Computed values

Task: estimate the rVV10 result for Na substituting for Ni in O1-NiO2 in P-3m1 (1 in 9).
Answer: calculated HOMO-LUMO gap 0.028 eV

Q: What does HSE give for the (100) surface of Ta2Al3 in Fdd2 (4.6 Å film) (remark: doubtful: it includes the strain energy of another functional's geometry)?
A: The surface energy γ is 1.81 J m⁻².

Q: What does HSEsol give for Ba3Sc2Bi4(010) surface in C2/m (film thickness 9.9 Å) (remark: doubtful: the k-mesh, or the interpolation on it, may be too coarse)?
A: The ionization potential (IP) is 3.83 eV.

Task: estimate the GGA-PBEsol result for the (110) surface of Mn2As2O7 in C2/m (10.4 Å film) (remark: not the ground state; doubtful: the result may have an error that comes from the set-up or the analysis).
Answer: maximum local spin moment 4.293 μB